Calculations on the aqueous cleavage of the Si-O bond of Si(OH)3-OPO(OH)2 (a cluster model of phosphosilicate glass) by OH⁻ with N(CH3)4⁺ (3 further explicit waters, etchant at 1 mol/L, its parts already together, associative path) with ωB97M-V/C-PCM//B3LYP-D4 (remark: this method missed its lab check) yield a Gibbs energy of the reactant complex relative to the separated reactants (25 °C) of -109.8 kJ/mol, a Gibbs energy of the first transition state relative to the separated reactants (Si-O forms and H transfer, 25 °C) of -54.2 kJ/mol, a Gibbs energy of the intermediate relative to the separated reactants (adduct, 25 °C) of -73.9 kJ/mol, a Gibbs energy of the second transition state relative to the separated reactants (Si-O breaks, 25 °C) of -59.5 kJ/mol and a Gibbs energy of the product complex relative to the separated reactants (25 °C) of -103.2 kJ/mol.
With transition-state theory on r2SCAN+rVV10, we obtain for the reaction O-Zr(C5H5)(NMe2)2* + H2O2 → O-Zr(C5H5)(NMe2)(OOH)* + HNMe2 (co-reactant's ligand exchange; following O-H* + ZrCp(NMe2)3 → O-Zr(C5H5)(NMe2)2* + HNMe2; the grafted Zr is bonded to one O of the surface) on α-cristobalite SiO$_2$(101) with a single-silanol surface concentration of 4.9 × 10¹⁴ cm⁻² (1.63 nm² cell) (remark: this method missed its lab check on barriers; a barrierless path may exist; a lower path may exist) a log10 of the rate of crossing the barrier in s⁻¹ (from the gas at 1 Torr, per free site, 400 °C) of 4.7.
With harmonic transition-state theory on rev-vdW-DF2, we obtain for the reaction NiCp(NO)* → Ni(Cp)* + NO* on Si-terminated NiSi2(111) precovered with 7.8 Cl per nm² (1.15 nm² cell) (remark: this method missed its lab check on clean surfaces' barriers; the surface itself rearranges; the layer rearranges into a higher form than its reference, and a lower one may exist; any barrier to entering the layer is left out; only an estimate, as no saddle converged; may be too fast, as any rise to the separated fragments isn't counted) a log10 of the reaction probability per collision from the gas (300 °C, if the layer doesn't block it) of -12.0.
With transition-state theory with Eckart tunneling on PW6B95-D3(BJ)//ωB97X-D3(BJ), we obtain for the protonolysis reaction SiHClF$_2$(g) + HF(g) → SiHF$_3$(g) + HCl(g) (remark: the same calculation in ωB97M-V missed its lab check on rates) a log10 of the rate constant in cm³ molecule⁻¹ s⁻¹ (100 °C, high-pressure limit) of -27.1, a log10 of the rate constant in cm³ molecule⁻¹ s⁻¹ (200 °C, high-pressure limit) of -24.1, a log10 of the rate constant in cm³ molecule⁻¹ s⁻¹ (300 °C, high-pressure limit) of -22.2 and a log10 of the rate constant in cm³ molecule⁻¹ s⁻¹ (400 °C, high-pressure limit) of -20.8.
With DD-PBE0 on HSE06 geometries, we obtain for F on O's site next to La on Zr's site in ZrSiO4 (I41/amd) (charge +1, spin 1/2, about C1 symmetry, nucleus: O with 1 Si at 1.66 Å and 2 Zr at 2.21 to 2.30 Å, 2.26 Å from the atom with the most spin) (remark: the defect's images may have set the spin's place; the sign means little, as η is near 1) a quadrupole coupling eQVzz/h of ¹⁷O of 4.23 MHz.
Calculations on an O atom (of a hydroxyl; neighbours In at 2.17 Å (which has 5 O), In at 2.37 Å (6 O), In at 2.55 Å (6 O); H at 0.993 Å; 0.99 Å from the defect) at interstitial H (charge +1; as a hydroxyl; nearest metals In at 2.4 Å, Zn at 2.6 Å, In at 2.6 Å, In at 2.9 Å and Ga at 3.0 Å) in amorphous In-Ga-Zn-O (In:Ga:Zn = 3:1:1) with r2SCAN ΔSCF (remark: a learned potential made the glass; without the cell's charged background, about 0.2 eV higher per unit of positive charge) yield a core-level O 1s binding-energy shift (relative to its element's mean in the defect-free film) of 1.24 eV.
Calculations on the complex formed by a hafnium vacancy and the lithium interstitial in monoclinic hafnium oxide (charge -1, atom: O with 1 O at 1.49 Å, 1 Li at 2.09 Å and 1 Hf at 2.15 Å, 2.1 Å from the defect) with HSE06 ΔSCF on r2SCAN geometries (remark: such values missed their lab check) yield a core-level O 1s binding-energy shift (relative to the same site in the perfect crystal) of 1.69 eV and a core-level O 1s binding-energy shift (relative to the mean over O's sites in the perfect crystal) of 1.43 eV.
Calculations on the silver interstitial in boron carbide (Cm, monoclinic) (with the pure elements as reservoirs) with r2SCAN with HSE06 band edges (remark: a lower state may be missing; not checked against measurements) yield a formation energy with Fermi level in mid gap of 7.67 eV and a most stable charge with Fermi level in mid gap of 1 e.
With LDA on PBEsol geometries, we obtain for amorphous solid Ru$_{45}$Mo$_{30}$N$_{25}$ (melt-quenched) (remark: a learned potential made the glass) a density of states at the Fermi level of 0.69 states/(eV atom).
Calculations on the aqueous conversion of [Hf(C3H2O4)(OH)(H2O)5]⁺ (square antiprismatic, singlet, ligand bound by 2 carboxyl O) to [Hf(C3H2O4)(OH)(H2O)4]⁺ (pentagonal bipyramidal, singlet, ligand bound by 2 carboxyl O) (balanced by liquid water; ligand, in any protonation state: malonate) with r2SCAN-D4/SMD//B3LYP-D4 with no outer waters (remark: not checked against measurements) yield a standard Gibbs energy change at 25 °C of -15.1 kJ/mol.
Calculations on a substitutional tungsten impurity at the magnesium site in ordered Mg$_{0.75}$Cd$_{0.25}$Te (P$\bar{4}$3m, cubic) (an ordered alloy) with DD-RSH-CAM yield an emission width at 300 K (hole capture at charge 0) of 0.31 eV.
Calculations on a substitutional potassium impurity at the ruthenium site in ruthenium monosilicide (Pm$\bar{3}$m, cubic) with RPBE on r2SCAN geometries (remark: not checked against measurements; may not be converged with the cell's size) yield a solution energy (against bulk K and bulk Ru) of 7.63 eV.
With r²SCAN, we obtain for the complex formed by a substitutional lithium impurity at the gallium site and a substitutional zirconium impurity at the gallium site in β-gallium oxide (C2/m, monoclinic) (charge -1, on the Ga site with 6 O at 1.94 to 2.07 Å) a Bader charge of Ga (one atom 4.1 Å from the defect's centre) of 1.89 e and a Bader charge of Ga (one atom 4.4 Å from the defect's centre) of 1.99 e.
With ωB97M-V//ωB97X-D3(BJ), we obtain for the gas-phase ligand exchange Pt(MeCp)(CH3)3 + SiH(CH3)3 → PtH(MeCp)(CH3)2 + Si(CH3)4 (remark: not checked against measurements) a reaction enthalpy at 298 K of -62.3 kJ/mol, a Gibbs energy of reaction at 100 °C and 1 bar of -60.0 kJ/mol, a Gibbs energy of reaction at 200 °C and 1 bar of -59.9 kJ/mol, a Gibbs energy of reaction at 300 °C and 1 bar of -59.9 kJ/mol and a Gibbs energy of reaction at 400 °C and 1 bar of -60.0 kJ/mol.
With RPBE//rev-vdW-DF2, we obtain for the reaction Ir(EtCp)(chd)* → Ir(chd)* + (EtCp)* on Ir(211) precovered with 5.5 H per nm² (1.82 nm² cell, chd: 1,3-cyclohexadiene) an energy of the transition state relative to the gas-phase reactant of -0.18 eV and an energy of the transition state less that on the clean surface, both relative to the gas of 1.65 eV.
With r2SCAN molecular dynamics, we obtain for one impact of a neutral 25 eV Kr atom on (100) surface of silicon, initially bare with p(2×2) buckled dimers, after addition of 10.2 chlorine atoms per square nanometer (incident along the normal, on a line that passes 1.55 Å from Cl 0.7 Å below the top and 1.81 Å from Cl 1.9 Å below the top, slab at 0 K) (remark: not checked against measurements; one trajectory, not a mean) a kinetic energy of the reflected Kr of 2.03 eV, a share of its energy that the reflected Kr keeps of 8.1 %, an exit angle of the reflected Kr (from the normal) of 14 degrees and a scattering angle of the reflected Kr (from its incident direction) of 166 degrees.
With r2SCAN+rVV10, we obtain for polar orthorhombic (Pca21) ZrO$_2$ with Na on 6.25% of the cation sites and compensating vacancies on 4.69% of the O sites (stress-free, one quasi-random Zr30Na2O61 cell, single domain, axis 1 the long one and 3 along the polarization as counted from fluorite) (remark: not checked against measurements) a piezoelectric constant e33 of -0.80 C/m², a piezoelectric constant e31 of -0.60 C/m², a piezoelectric constant e32 of -1.46 C/m², a piezoelectric constant e15 of 0.06 C/m² and a piezoelectric constant e24 of 0.62 C/m².
Calculations on an N atom (bonded to 2 C and Zr; one of 3 alike) of intact adsorbed Zr(NMe2)4 on amorphous Al2O3 with 7.2 OH per nm² (coverage 0.45 per nm²) with r2SCAN+rVV10 (remark: one small patch, and a learned potential made the glass; the surface is metastable, as it has a lower form; at best metastable, as a reacted form is lower) yield a bond length N-C of 1.45 Å, a bond length N-Zr of 2.04 Å and a height above the adsorbate-free surface's top heavy atom of 2.9 Å.
With HISS, we obtain for missing O atom with H added, near the boundary of amorphous HfO$_2$ on amorphous SiO$_2$ (1.5 Å into the amorphous SiO2 from interface 1) (remark: one site in one model; the defect moves or rebonds away from this site; includes a wider rearrangement of the stack; not checked against measurements) a binding energy (positive if bound) relative to a free H atom (Fermi level at the CBM of amorphous HfO2) of 4.53 eV.
With r2SCAN on HSE06 geometries, we obtain for Nb on Zr's site next to a vacancy of O in monoclinic ZrO2 (P21/c) (charge 0, spin 1/2, on the O site with 4 Zr at a mean 2.21 Å, about C1 symmetry, nucleus: Nb with 6 O at 2.04 to 2.26 Å, part of the defect and with the most spin) (remark: transition-metal guests' couplings missed their lab check; much of the isotropic part may be the PAW potential's error; the PAW potential put a test molecule's isotropic part far off; the orbital term is left out, and may be large; in a test radical the isotropic part was over 25% off the all-electron value) an isotropic ⁹³Nb hyperfine coupling a of -158 MHz.
Calculations on the reaction SiH4* → SiH3* + H* on Si-terminated Mo3Si(110) precovered with 3.7 PF3 per nm² (1.35 nm² cell) with r2SCAN+rVV10//rev-vdW-DF2 (remark: the same calculation in rev-vdW-DF2 missed its lab check on clean surfaces' barriers; the layer rearranges into a higher form than its reference, and a lower one may exist) yield an activation barrier from the adsorbed reactant of 0.23 eV, a reverse activation barrier from the separately adsorbed products of 0.01 eV, an energy of the transition state relative to the gas-phase reactant of -0.94 eV and an energy of the transition state less that on the clean surface, both relative to the gas of 0.35 eV.
With RPBE, we obtain for a single Al adatom on Ti(0001) under 1.5% of biaxial compression (remark: not checked against measurements) a hopping diffusion barrier in the easiest direction of 0.057 eV.
With r2SCAN with semicore states, we obtain for a Zn atom (bonded to 4 O at 1.97 to 2.12 Å) in amorphous In-Zn oxide (In:Zn = 2:1) (defect-free, quenched sample 8) (remark: such values missed their lab check; a learned potential made the glass) a quadrupole coupling C_Q of ⁶⁷Zn of 10.7 MHz.
With PBEsol on r2SCAN geometries, we obtain for the recoil ejection of H from the surface of Si0.5Ge0.5(100)-(2×1), with one H on each dimer atom, then modified (added HCl: 1.6 per nm²) (kick along the outward normal to the H atom, which has 1 H-Ge bond to the surface and lies 0.49 Å below the highest atom, 1.22 nm² cell at 0 K) (remark: not checked against measurements) a frozen-atom removal energy (to take neutral H far away with every atom frozen) of 3.16 eV.
Calculations on the complex formed by a nitrogen vacancy and the hydrogen interstitial in c-boron nitride (charge +1, spin 1/2, about C3v symmetry, nucleus: B with 3 N at 1.49 to 1.51 Å, 1.98 Å from the atom with the most spin, mean of 3 alike) with r2SCAN on HSE06 geometries (remark: in a test radical the isotropic part was over 25% off the all-electron value) yield an isotropic ¹¹B hyperfine coupling a of 62.3 MHz and an axial ¹¹B hyperfine coupling b (A∥ = a + 2b) of 12.7 MHz.
Calculations on the first intermediate in the aqueous cleavage of the Ge-O bond of Ge(OH)3-OSiH3 (a cluster model of SiGe's oxide) by HF (no further explicit waters, etchant at 1 mol/L, associative path; at this point: adduct) with B3LYP-D4/C-PCM yield a Ge-O distance (bond to the leaving group) of 1.774 Å, a Ge-F distance (new bond) of 1.816 Å and an angle between the new bond and the bond to the leaving group of 96 degrees.
With HSE06, we obtain for a phosphorus-vacancy complex in germanium-I (net spin 0 μB at charge -1 and 1 μB at charge -2) (remark: the spin is unsure; depends on the cell's size; such values missed their lab check) a relaxation energy (charge -1, from the geometry of charge -2) of 0.06 eV, a Huang Rhys factor (charge -1, from the geometry of charge -2) of 6.5, an effective phonon energy (charge -1, along the -1/-2 configuration coordinate) of 9 meV, a relaxation energy (charge -2, from the geometry of charge -1) of 0.09 eV, a Huang Rhys factor (charge -2, from the geometry of charge -1) of 10 and an effective phonon energy (charge -2, along the -1/-2 configuration coordinate) of 9 meV.
With r2SCAN+rVV10, we obtain for a freestanding ZnO thin film with (0001) orientation and 6 cation layers derived from the wurtzite structure (P63mc) (2×2 cell, with 1 × (OH⁻ added on the positive face and H⁺ added on the negative face) per 36 Å² cell) (remark: not checked against measurements; includes the effect of the field from its faces' net charge) an excess stress per face along the cell's 6.46 Å edge (positive if tensile) of -3.37 N/m, an excess stress per face perpendicular to the cell's 6.46 Å edge (positive if tensile) of -3.38 N/m and a magnitude of the shear excess stress per face along the cell's 6.46 Å edge of 0.00 N/m.
Calculations on Ni(CH$_3$N(CH$_3$)CH$_2$CHN(CH$_3$)CH$_3$)Cl$_2$ adsorbed on a (100)-oriented, aluminum-terminated NiAl substrate with rev-vdW-DF2 (remark: some starts fell apart, so it may be short-lived) yield a C-C bond length within the adsorbate of 1.53 Å, a Ni-N bond length within the adsorbate of 2.11 Å and a longest Ni-Cl bond length within the adsorbate of 2.63 Å.
Calculations on Mo on Ba's site in rhombohedral BaTiO3 (R3m) with DD-RSH-CAM yield an emission width at 300 K (electron capture at charge +4) of 0.76 eV.
Calculations on SiHCl$_2$ on the Si-terminated RhSi(011) surface (MnP type, axes b < a < c) with a precoverage of 20.2 Rh per nm² (1.58 nm² cell) with rev-vdW-DF2 yield a shortest bond from adsorbate Cl to surface Rh of 2.37 Å, a shortest bond from adsorbate Si to surface Rh of 2.25 Å, a shortest bond from adsorbate H to surface Rh of 1.70 Å, a longest Cl-Si bond length within the adsorbate of 2.33 Å and a Si-H bond length within the adsorbate of 1.77 Å.
Calculations on the aqueous cleavage of the Zn-O bond of Zn(OH)(H2O)2-OZn(OH)(H2O)2 (a cluster model of an oxide of In, Ga, Zn or Sn, such as IGZO or ITO) by H2O2 (keeping its O-O bond) (3 further explicit waters, etchant at 1 mol/L, a path on which the metal first binds the new group) with B3LYP-D4/C-PCM (remark: this method missed its lab check; the metal has fewer neighbors than in many solids, so may react far more easily than its film; the metal may hold too few waters; ωB97M-V's barriers on metals are below measured ones; forms with a further bridge, which can be much lower, were left out) yield a Gibbs energy rise at 25 °C (between the two points that set ωB97M-V's barrier) of 26.4 kJ/mol.